compound	case	theory	shortest bond length Ge-Ge [Å]	longest bond length Ge-Ge [Å]	bond length Ge-Cl (to the adsorbate) [Å]
clean Ge(100)-p(2×2) with buckled dimers	surface Ge atom (bonded to 3 Ge, and to Cl of the adsorbate; 0.6 Å below the adsorbate-free surface's top heavy atom) beside intact adsorbed ZrCl4, adsorption density 0.78 nm⁻²	r²SCAN+rVV10	2.48	2.59	2.50